[DFT (LDA)] ScSbS2Te, sheet (remark: doubtful): E_vac − E_VBM = 6.4 eV
[DFT (r2SCAN)] rock-salt PbSe (space group Fm-3m), neutral Pb-on-Se antisite, 32-atom cell: calculated highest occupied to lowest unoccupied eigenvalue gap = 0.000 eV
[DFT (PBEsol)] NaGeNO (space group Pca21), (100) surface, 5.6 Å film: mean distance to the closest neighbouring atom = 1.869 Å, film thickness t from the outermost nuclear positions = 4.092 Å, minimum nearest-neighbour distance = 1.724 Å
[PBE+D3(BJ)] 1T-HfS2 (space group P-3m1), sheet, 1 layer: hole conductivity effective mass (directional harmonic mean) = 0.253 m_0
[MEAM (force field)] α-elemental chromium (001), 8.5-Å-thick slab: surface formation energy = 2.4 J/m²; vs expt.: Cr (bcc, Im-3m): mean surface energy = 2.2 J/m²
[PBE+D3(BJ)] Ga1 In1 Se2 (space group R3m): a-axis lattice constant = 3.894 Å, c-axis lattice parameter = 24.42 Å, D_calc = 5.320 g/cm3, mean distance to the closest neighbouring atom = 2.570 Å, mean interlayer d-spacing = 8.139 Å
[DFT (PBEsol)] Rb2N2O3Se2S (space group Pm) (remark: doubtful): hole conductivity effective mass (directional harmonic mean) = 2.910 m_0
[MACE-MPA-0 (machine-learned potential)] C1 N3 Nb3 Si1 Zr2 (space group Cm) (remark: doubtful: it relaxed to a cell whose proportions differ from the given one's by over 8%): cell volume per atom = 13 Å³/atom